At the HSE12+SOC level, CdSb2 (space group P43212) shows a theoretical direct band gap of 1.324 eV and a hole effective mass (harmonic mean over directions) of 0.331 m₀.